Calculated properties

## AlInAsSb in Pmmn, #59, (100) facet, 17.5 Å film
LDA results
remark: doubtful: it includes the strain energy of another functional's geometry
surface energy: 0.54 J/m2

## zinc-blende CdS, vanadium-on-Cd substitution, 1 in 16
r2SCAN results
substitution energy: 0.46 eV